We ran DFT-r2SCAN on rhombohedral InZn₉Ag₂ in R3̄m, #166 (remark: metallic, and in good metals electrons carry most of the heat) and found that its bulk over shear modulus is 4.98, its longitudinal sound speed is 3.64 km/s, its transverse sound speed is 1.45 km/s, its mean sound speed is 1.64 km/s, its Debye temperature is 195 K and its minimum lattice thermal conductivity is 0.58 W/(m K).
We ran r2SCAN+rVV10 on rhombohedral Hf₃CrS₈ in R3̄m, #166 and found that its mean Bader charge (Cr) is 1.42 e, its mean Bader charge (Hf) is 2.22 e and its mean Bader charge (S) is -1.01 e.
We ran r2SCAN+rVV10 on triclinic N₄H₁₄S₂O₈ in P1̄, #2 and found that its electrons per atom (filled shells, O 2p) is 4.9 and its band centre from the valence band top (filled shells, O 2p) is -2.43 eV.
We ran DFT-r2SCAN on monoclinic TiCr₂Na₃Se₆ in C2/m, #12 and found that its quadrupole coupling size (Ti) is 41.4 MHz and its highest NQR line (Ti) is 8.88 MHz.
We ran DFT-r2SCAN on orthorhombic AuPd₄W in Pmmm, #47 and found that its bulk modulus is 207 GPa.
We ran DFT-r2SCAN on Ta2AgAl3 in P63/mmc and found that its field gradient Vzz (Al) is -0.27 ×10²¹ V/m², its field gradient's asymmetry (Al) is 0.81, its quadrupole coupling size (Al) is 0.968 MHz and its highest NQR line (Al) is 0.264 MHz.
We ran DFT-r2SCAN on Chevrel-phase CeMo6Se8 in R-3 and found that its states at the Fermi level per eV per atom of its element (Ce 5d) is 0.18, its states at the Fermi level per eV per atom of its element (Ce 4f) is 0.33, its states at the Fermi level per eV per atom of its element (Mo 4d) is 0.80 and its states at the Fermi level per eV per atom of its element (Se 4p) is 0.27.
We ran r2SCAN+U+rVV10 on triclinic VCl₄ in P1̄, #2 and found that its mean Bader basin volume (V) is 9.7 Å³ and its mean Bader basin volume (Cl) is 32.5 Å³.